one chlorine atom introduced into the amorphous Ti$_{37}$Al$_{27}$C$_{36}$ structure, in one cell, at the most stable site, with nearby atoms Al 2.34, Ti 2.58, Al 2.62, Al 2.69 Å away by r2SCAN (remark: a most stable site has a host atom moved to another place, and a lower one may have been missed; a learned potential made the glass) => Cl partial volume (approx.) 14.7 Å³, largest shift in a host atom's position (one carbon atom) 2.65 Å